## a single C adatom on W(211)
r²SCAN+rVV10 results
remark: not checked against measurements; the program warned about an electronic state; the slab's magnetism may be an artefact
E_ads (vs. isolated atom, negative = bound): -7.576 eV

## monoclinic HfO2 (P21/c), vanadium (V, which isn't a vacancy) on Hf's site, charge 0, spin 1/2, about C1 symmetry, nucleus: Hf with 7 O at 2.04 to 2.24 Å, 3.39 Å from the atom with the most spin
DD-PBE0 on HSE06 geometries results
Voronoi spin population of the atom: 0.003 electrons

## hydroxylated wurtzite ZnO(10-10), with 3.0 terminal OH, 3.0 bridging OH and 3.0 H2O per nm², Cl atom (bonded to Zn of the surface; accepting 2 H bonds from O) of reacted MoO2Cl2 (split into ClHMoO3 (with OH from the slab, with no bond to the surface) and Cl (on Zn)), coverage 0.75 per nm²
r²SCAN ΔSCF on r²SCAN+rVV10 geometries results
remark: its lab check passed, but had no case like this; other products may be lower
Cl 2p3/2 binding energy (referenced to the vacuum level of the adsorbate-free surface, calibrated to one measured line): 203.35 eV

## α-cristobalite SiO2(101) with 4.9 single silanols per nm², Cl atom (in Cl3HW; bonded to W; Cl-W 2.27 Å) of the adsorbed product of the step O-WCl4* + AlHMe2 → O-WHCl3* + AlMe2Cl (earlier: WCl5 binds at O-H and loses Cl as HCl), coverage 0.61 per nm²
HSE06 ΔSCF on r²SCAN+rVV10 geometries results
remark: its lab check passed, but had no case like this; the product may have lower forms; less sure, as electrons probably drifted into a level that the hole pulls down
Cl 2p3/2 binding energy (referenced to the vacuum level of the adsorbate-free surface, calibrated to one measured line): 204.78 eV

## amorphous ternary oxide containing gallium and zinc in a mole ratio of 1 to 5, Zn atom (bonded to 4 O; 2.82 Å from the defect) at interstitial H (charge -1; as H on metal; nearest metals Zn at 1.7 Å, Zn at 1.8 Å, Zn at 2.8 Å, Zn at 3.3 Å and Zn at 3.4 Å)
LAK on r²SCAN geometries results
remark: such values missed their lab check; a learned potential made the glass; usually not the lowest form at this charge
⁶⁷Zn quadrupolar coupling constant C_Q: -33.6 MHz

## 4H-SiC (P6₃mc, #186), Be_Si-Ga_Si pair, ground-state structure at each charge state q
DD-r²SCAN results
remark: the spin is unsure; not checked against measurements
relaxation volume ΔV_rel of the -1 charge state, Fermi energy at the valence band edge: 4.1 Å³
Ω_rel for q = -1 with E_F at the conduction-band minimum: 3.7 Å³
formation energy shift per percent of tensile biaxial (001) strain, q = -1, at E_F = E_V: -25 meV/%
strain derivative of the defect formation energy for uniaxial stress along [100] (tensile strain positive), charge state -1, E_F at the VBM, minimum over defect orientations: -54 meV/%
formation energy change per unit tensile strain under [100] uniaxial stress, highest value over orientations, q = -1, E_F at the valence band maximum: 67 meV/%

## Rh(111) with no preadsorbed species, band of the in-plane vibration of H bonded to three Rh (the lower in wavenumber of 2 such; one mode per cell) at the reacting site before the step Et* + H* → C2H6 (earlier: C2H6 dissociates at a bond to H), 1.0 nm² per periodic cell
rev-vdW-DF2 results
remark: not checked against measurements
infrared intensity per cell for polarization perpendicular to the surface: 0.0 km/mol

## hydroxylated α-Al₂O₃ (0001) with a bridging OH density of 15.3 nm⁻², reaction O-H* + Ti(C5Me5)(OMe)3 → O-Ti(C5Me5)(OMe)2* + MeOH (first ligand exchange), A_cell = 1.37 nm²
HSE06-D3(BJ)//r²SCAN+rVV10 results
remark: r2SCAN+rVV10 missed its lab check on barriers; other bonds change too
reverse barrier from the adsorbed products: 1.06 eV

## Mo1 P1 (P6̄m2, #187), Niᵢ defect
RPBE on r²SCAN geometries results
remark: not checked against measurements
E_sol(Ni) vs. bulk Ni: 2.12 eV

## c-Si, Ge_Si-Fᵢ pair, total magnetic moment 1 μB for q = 0 and 0 μB for q = -1, metastable configuration at q = 0
DD-r²SCAN results
remark: one charge is never the lowest (negative U); the pair isn't bound at some charges
acceptor ionization energy (0/1-): 0.06 eV
acceptor level (0/1-) below E_c: 1.09 eV

## O6 Pb2 Ti1 Zr1 (R3m, #160), Rh_Ti defect
HSE06 results
shortest Rh–O separation, defect charge +4: 1.85 angstrom
Rh dopant offset from the lattice site at q = +4: 0.18 angstrom
shortest Rh–O separation, defect charge +1: 1.79 angstrom
Rh dopant offset from the lattice site at q = +1: 0.15 angstrom
shortest Rh–O separation, defect charge 0: 1.95 angstrom
Rh dopant offset from the lattice site at q = 0: 0.15 angstrom

## Ni2Al3 (P-3m1), Au on Ni's site
PBEsol on r²SCAN geometries results
remark: not checked against measurements
defect formation energy of dissolved Au, chemical potentials fixed by bulk Au and bulk Ni: 0.68 eV

## Al₀.₇₅Sc₀.₂₅N in the NaCl (B1) structure containing 4.17% magnesium and 4.17% silicon on the metal sites, zero stress, one Al₃₂Sc₁₂Si₂Mg₂N₄₈ special quasirandom structure (SQS)
HSE06 on r²SCAN+rVV10 geometries results
remark: this method missed its lab check
theoretical electronic band gap (counting any defect levels): 2.98 eV

## non-crystalline WO₃, reaction W-O + HCl → W-Cl + H-O of one molecule with one W-O bond, 1.69 Å W–O, a typical choice, attacked W with 5 O around it, leaving O with 1 W around it
r²SCAN on r²SCAN+rVV10 geometries results
remark: not checked against measurements; a learned potential made the glass; its cells are open ones, with large voids; the search is unsure in glasses with a metal
energy of the pre-reaction complex relative to the gas-phase molecule and the bare glass: 0.34 eV

## Ge(100)-(2×1)-H phase with all dimers doubly occupied as H–Ge–Ge–H, band of the symmetric C-H stretch of CH3 bonded to C (one mode per cell) at the reacting site after the step Ge-H* + Hf(NEtMe)4 → Ge-NEtMe* + HfH(NEtMe)3, 1.3 nm² per periodic cell
rev-vdW-DF2 results
remark: the product may have lower forms
harmonic vibrational frequency: 2940 cm-1

## monoclinic ZrO₂ (P2₁/c, #14), As_O defect, on O bonded to 3 Zr at 2.09 Å on average, magnetization 0 μB per cell at charge +5 and 1 μB per cell at charge +4, not the lowest-energy form at charge +4
HSE06 results
remark: it has rearranged away from the named sites; one charge is never the lowest (negative U)
transition level (5+/4+) above E_v: 3.05 eV
transition level (5+/4+) below E_c: 2.24 eV

## Al1 Ga3 P4 (P4̄3m, #215), Li_Al defect, ordered alloy
HSE06 results
remark: a charge may not be stable
highest stable charge q: 4 e

## 2H-WSe₂, O_Se-P_Se pair, 2H polytype, at the measured lattice, charge -1, C3v symmetry, local vibrational mode: the 3rd highest of 5
r2SCAN results
harmonic ¹⁶O → ¹⁸O isotope shift for the defect O atom: -1.3 cm-1

## Mo(110), with half a layer of O in threefold hollows (2×1), surface Mo atom (bonded to O and 10 Mo, and to O of the adsorbate; 1.1 Å below the adsorbate-free surface's top heavy atom) beside reacted 2,2,6,6-tetramethyl-3,5-heptanedione (enol) (split into C11H19O2 (on Mo) and H (on O)), coverage 0.55 per nm²
RPBE ΔSCF on r²SCAN+rVV10 geometries results
remark: its lab check passed, but had no case like this; other products may be lower
Mo 3d5/2 binding energy (referenced to the Fermi level, calibrated to one measured line): 228.08 eV
Mo 3d5/2 CLS relative to the substrate component: 0.18 eV

## HCHO(ads) → HCO(ads) + H(ads) on Ir(111) at a CH₂CHCH₂ precoverage of 2.9 nm⁻², slab cell with a surface area of 1.03 nm²
harmonic transition-state theory on RPBE//rev-vdW-DF2 results
remark: any barrier to entering the layer is left out; the saddle is mainly another motion than the bond's breaking
log10(reaction probability per collision from the gas) at 300 °C, site blocking by the layer ignored: -6.9

## bixbyite In₂O₃ (Ia3̄, #206), Ga_In-Ti_In pair, charge +1, on the In site with 6 O at 2.13 to 2.23 Å, atom: Ti with 6 O at 1.86 to 2.17 Å, part of the defect
HSE06 ΔSCF on r²SCAN geometries results
remark: such values missed their lab check, which had only other elements
Ti 2p core-level shift with respect to Ti_In in the +1 charge state: -0.18 eV

## Cd1 Te1 (F4̄3m, #216), strained along the (100) plane normal, no lateral cell relaxation
r2SCAN results
volume change at 18% tensile strain: 18.0 %
volume change at 21% tensile strain: 21.0 %
volume change at 24% tensile strain: 24.0 %

## C(110):H diamond, neutral Al atom on C's site, in-plane supercell area 1.07 nm²
r²SCAN+rVV10 results
remark: this method missed its lab check; includes a rearrangement of the surface
subsurface segregation energy from the fifth to the second atomic plane (negative if favourable): -1.51 eV

## gaseous SbClBr2, name: dibromochloroantimony
binary-encounter-Bethe (BEB) theory on G0W0 levels//ωB97X-D3(BJ) results
remark: this method missed its lab check
total electron ionization (EI) cross-section maximum: 16.5 Å²